Calculated properties

ordered BiIn0.5Al0.5Se3 in No. 156 by HSE06 with spin-orbit coupling -> Eg^dir − Eg (HSE06+SOC) 0.10 eV, valley splitting at the valence band maximum (HSE06) 0.000 meV
Cd2PI in No. 26 by HSE06 with spin-orbit coupling -> Eg^dir − Eg (HSE06+SOC) 0.00 eV, HSE06 overall share of valence-band-edge spins along a single axis 98 %, valley splitting at the valence band maximum (HSE06) 0.000 meV
TlGe3TeBr5 in No. 156 by HSE06 with spin-orbit coupling -> Eg^dir − Eg (HSE06+SOC) 0.18 eV, valley splitting at the valence band maximum (HSE06) 201 meV